{"formula": "SiH(CH₂)(CH₃)₂ + NH₃ abstraction channel of the gas-phase SiH(CH₃)₃ + NH₂ reaction", "xc": "ωB97X-D3(BJ)", "N-H distance (new bond in the second product) [Å]": 1.01, "N-H Mayer bond order (new bond in the second product)": 1.00, "Hirshfeld charge on the N in the second product [e]": -0.33}